Calculated properties

| compound | symmetry | case | theory | calculated band gap [eV] |
|---|---|---|---|---|
| CaPd2As2P2 | Immm | - | HSE06 | 0.00 |
| InB4N5 | Imm2 | - | HSE06 | 3.12 |
| Ta3Nb4 | I4/mmm | -0.8% biaxial strain in the (001) plane | r2SCAN | 0.00 |
| Ba3Hf2O7 | I4/mmm | under biaxial strain of -0.75% in the (100) plane | HSE06 | 5.12 |
| CsNaCdO2 | C2/m | - | HSE06 | 2.69 |
| GaAlAsSb | P3m1 | under biaxial strain of -1.2% in the (0001) plane | r²SCAN+D4 | 0.73 |
| BiGaO3 | R3c | - | evGW@r²SCAN | 4.46 |
| LaLuSbBi | Cm | - | HSE06 | 0.00 |